alpha-AlF3 (space group R-3c), Sb on Al's site by HSE06 hybrid DFT (remark: a further charge may be stable) -> highest stable charge state 2 e
single gas-phase pair of neutral Ar and Ba atoms, lowest electronic state found, relative to the separate atoms by scalar-relativistic LDA (remark: not checked against measurements) -> potential energy of interaction with the atoms 0.25 Å apart 10241.4 eV, potential energy of interaction with the atoms 0.3 Å apart 6681.8 eV, potential energy of interaction with the atoms 0.35 Å apart 4502.1 eV, potential energy of interaction with the atoms 0.4 Å apart 3164.1 eV, potential energy of interaction with the atoms 0.45 Å apart 2303.8 eV, potential energy of interaction with the atoms 0.5 Å apart 1723.1 eV
tetragonal (P42/nmc) HfO2 with Zn on 9.38% of the cation sites and compensating vacancies on 4.69% of the O sites, stress-free, one quasi-random Hf29Zn3O61 cell by DFT-LDA (remark: not checked against measurements; the tetragonal cell is distorted, and is tetragonal only on average) -> ε<sub>∞</sub> (mean) 5.05
the gas-phase dissociative electron attachment e⁻ + (CF3CO)2O → CF3CO2 + CF3CO⁻, parent molecule: trifluoroacetic anhydride by ωB97M-V//ωB97X-D3(BJ) (remark: not checked against measurements) -> E<sub>th</sub> (thermochemical, 0 K) 2.33 eV
Ir_4/ML-WS<sub>2</sub> (ML = monolayer), lowest form found, unreacted with the surface by r²SCAN+rVV10 (remark: this method missed its lab check; rests on an intact structure that is metastable against reacting with the surface) -> energy to split into supported clusters of 2 and 2 atoms 3.90 eV
gas-phase reaction GeH(NMe2)3 → Ge(NMe2)3 + H by PBE0-D3(BJ) -> R(Ge-H_LG) in the reactant, LG = leaving group 1.536 Å, total Wiberg-Mayer bond order to the dissociating ligand 0.87, relaxed force constant of the dissociating bond 258 N/m, Bader charge of the leaving ligand in the reactant -0.37 e, electronic dissociation energy to frozen fragments 355 kJ/mol
reaction Ni(iPr-amd)2* → Ni(CH3CH(CH2)NC(CH3)NCH(CH3)CH3)(iPr-amd)* + H* on Al/Ni-terminated NiAl(110) precovered with 7.3 CH3 per nm², 1.64 nm² cell, iPr-amd: N,N'-diisopropylacetamidinate by harmonic transition-state theory on optB88-vdW//rev-vdW-DF2 (remark: the same calculation in rev-vdW-DF2 missed its lab check on clean surfaces' barriers; may be too fast, as any rise to the separated fragments isn't counted) -> log10 k<sub>fwd</sub> (s⁻¹) at 200 °C -6.3, log10 k<sub>fwd</sub> (s⁻¹) at 300 °C -3.1, log10 k<sub>fwd</sub> (s⁻¹) at 400 °C -0.8, log10 of the unblocked reaction probability per gas-surface encounter at 300 °C (no blocking by the layer) -10.1
second transition state (TS2) on the pathway in which OH⁻ attacks Si(GeH<sub>3</sub>)F<sub>2</sub>-GeH<sub>3</sub> (a cluster representing SiGe) in water and breaks its Si–Ge bond, 3 further explicit waters, etchant at 1 mol/L, associative path; at this point: Si-Ge breaks by B3LYP-D4/C-PCM -> distance between the central Si and the leaving Ge 3.222 Å, magnitude of the unstable-mode frequency 32 1/cm